Formula & Space group & Case & Functional & Remark & Result \\
\hline
aminated m-HfO$_{2}$(001) carrying 3.8 μ2-NH$_{2}$ and 3.8 μ2-OH per nm² & - & band of the Mo-N stretch of NH bonded to two Hf and Mo (mixed with the skeletal bend at Hf bonded to N and five O; one mode per cell) at the reacting site after the step N-H* + MoO2Cl2 → N-MoO2Cl* + HCl, 1.1 nm² cell & rev-vdW-DF2 & not checked against measurements; the product may have lower forms & infrared intensity (per cell, field normal to the surface) 34 km/mol \\
a 2-atom Nb cluster on hydroxylated α-Al2O3(0001), with 15.3 bridging OH per nm² & - & lowest form found, unreacted with the surface & DFT (PBEsol) & the same calculation in r2SCAN+rVV10 missed its lab check; may include a change of the surface itself; rests on an intact structure that is metastable against reacting with the surface & binding energy per atom against isolated adatoms (positive if bound) 2.13 eV; energy to detach one atom as an isolated adatom 4.26 eV; energy per atom relative to the bulk metal 4.12 eV \\
the reaction CH3CH2OH* → CH2CH2OH* + H* on Ru(0001) precovered with 9.8 O per nm² & - & 1.02 nm² cell & rev-vdW-DF2 & this method missed its lab check on clean surfaces' barriers; any barrier to entering the layer is left out & energy of the transition state relative to the gas-phase reactant -0.22 eV \\
zinc-blende GaP & F-43m & P-site N complexed with a H interstitial, charge -1, C2v symmetry, local vibrational mode: the highest of 6, an asymmetric Ga-H-Ga stretch & r2SCAN meta-GGA & the cell may be too small & harmonic wavenumber 1329 cm-1; harmonic wavenumber (64-site cell, one k-point) 1337 cm-1; harmonic wavenumber (D in place of the defect's H) 944 cm-1 \\
individual tungsten adatom on a two-monolayer pseudomorphic silver film on Mo(110) & - & - & r2SCAN+rVV10 & the adatom is metastable, as it's lower once it enters or rearranges the surface; the added element's arrangement is assumed & distance to the nearest Ag atom (at its lowest site) 2.77 Å; height above the clean surface's outermost atom (at its lowest site) 2.02 Å; Bader charge (at its lowest site) 0.29 e; magnitude of its Hirshfeld spin moment (at its lowest site) 4.12 μB \\
gas-phase ligand exchange Rh(EtCp)(cod) + AlH3 → RhH(cod) + AlH2(EtCp) & - & cod: 1,5-cyclooctadiene & transition-state theory with Eckart tunneling on r2SCAN-D4//ωB97X-D3(BJ) & not checked against measurements; in ωB97M-V at 300 °C it's limited by the products' separation, so only an upper bound; one step's saddle wasn't found in DFT & log10 of the rate constant in cm³ molecule⁻¹ s⁻¹ (100 °C, high-pressure limit) -23.0; log10 of the rate constant in cm³ molecule⁻¹ s⁻¹ (200 °C, high-pressure limit) -19.5; log10 of the rate constant in cm³ molecule⁻¹ s⁻¹ (300 °C, high-pressure limit) -17.1; log10 of the rate constant in cm³ molecule⁻¹ s⁻¹ (400 °C, high-pressure limit) -15.5 \\
WSe$_{2}$ & - & recoiling Se atom, 2H polytype, bonded to 3 W, 168-atom cell at 0 K, at r2SCAN+rVV10's lattice, kicked about 3° off [11-20], 47° from pointing at a bonded neighbour, on a line that passes 0.2 Å from the Se atom 3.3 Å ahead, one trajectory after a recoil of 29.7 eV & r2SCAN molecular dynamics & - & kinetic energy of the struck atom (at 60.79 fs) 3.36 eV; kinetic energy of the struck atom (at 91.85 fs) 0.29 eV; kinetic energy of the struck atom (at 141.93 fs) 0.98 eV; kinetic energy of the struck atom (at 206.41 fs) 2.57 eV; kinetic energy of the struck atom (at 308.83 fs) 0.01 eV; kinetic energy of the struck atom (at 465.91 fs) 0.41 eV \\
reaction SiH3CH3* → CH3* + SiH3* on Co/Si-terminated CoSi(100) precovered with 6.8 CH3 per nm² & - & 1.17 nm² cell & RPBE//rev-vdW-DF2 & the layer rearranges into a higher form than its reference, and a lower one may exist; the reactant is unbound in this method, so this means little & activation barrier from the adsorbed reactant 1.67 eV \\